Computed values

formula  system  theory  remark  electron-impact ionisation rate coefficient for Maxwellian electrons at kT = 2 eV [m³/s]  electron-impact ionisation rate coefficient for Maxwellian electrons at kT = 3 eV [m³/s]  electron-impact ionisation rate coefficient for Maxwellian electrons at kT = 5 eV [m³/s]  electron-impact ionisation rate coefficient for Maxwellian electrons at kT = 10 eV [m³/s]
gaseous MgH(NEtMe)  name: (ethylmethylamido)hydridomagnesium  binary-encounter-Bethe (BEB) theory on G0W0 levels//ωB97X-D3(BJ)  not checked against measurements  7.6e-16  4.7e-15  2.6e-14  1.2e-13